Computed values

Formula & Space group & Method & Result & experiment \\
\hline
tetragonal sodium silver manganese iodide (NaAgMnI₄) & I4̄, no. 82 & r2SCAN+rVV10 & calculated density 4.32 g/cm³; energy above the convex hull of competing phases 63 meV/atom; energy of cohesion 2.72 eV atom⁻¹ & - \\
Li2TeF6 & P31m & r2SCAN & calculated density 4.15 g/cm³; energy above the convex hull of competing phases 51 meV/atom; energy of cohesion 3.81 eV atom⁻¹ & - \\
Lu3MnC4 & Immm & r2SCAN & calculated density 10.21 g/cm³; energy above the convex hull of competing phases 24 meV/atom; energy of cohesion 6.27 eV atom⁻¹; density of states at the Fermi energy 0.25 per eV per atom & - \\
monoclinic CsBiSiS₄ & P2₁/c, no. 14 & r2SCAN+rVV10 & calculated density 4.24 g/cm³; energy above the convex hull of competing phases -30 meV/atom; energy of cohesion 3.89 eV atom⁻¹ & density 4.225 g/cm³ (monoclinic, 153 K, from X-ray cell) \\
monoclinic manganese oxide (Mn₄O₅) & P2₁/m, no. 11 & r2SCAN+U & calculated density 4.85 g/cm³; energy above the convex hull of competing phases 38 meV/atom; density of states at the Fermi energy 0.03 per eV per atom & - \\
cubic cesium mercury selenide (Cs₂HgSe) & Fm3̄m, no. 225 & PBE & calculated density 5.39 g/cm³; energy above the convex hull of competing phases 45 meV/atom; energy of cohesion 1.84 eV atom⁻¹ & - \\
Sr2Tl3Bi3 & Fmmm & r2SCAN & calculated density 9.16 g/cm³; energy above the convex hull of competing phases 38 meV/atom; energy of cohesion 2.57 eV atom⁻¹; density of states at the Fermi energy 0.42 per eV per atom & - \\
hexagonal zirconium trichloride & P6₃/mcm, no. 193 & r2SCAN+D4 & calculated density 3.02 g/cm³; energy above the convex hull of competing phases 8 meV/atom & ZrCl3 (hexagonal): density 3 g/cm³ \\